Calculated properties

compound  system  functional  remark  net potential-energy increase ΔEp after 1.3 fs [eV]  net potential-energy increase ΔEp after 11.6 fs [eV]  net potential-energy increase ΔEp after 22.4 fs [eV]  net potential-energy increase ΔEp after 33.4 fs [eV]  net potential-energy increase ΔEp after 45.1 fs [eV]  net potential-energy increase ΔEp after 47.6 fs [eV]
pristine Si(100) in the p(2×2) asymmetric-dimer structure  one impact of a neutral 25 eV Xe atom, normally incident on a substrate at 0 K, aimed 0.1 Å off the outermost silicon atom, along a line 0.10 Å from top-layer silicon and 1.82 Å from silicon 1.4 Å beneath the top, depths from the outermost substrate atom, negative on the vacuum side  r2SCAN molecular dynamics  one trajectory, not a mean  0.00  0.11  0.68  2.06  4.07  4.22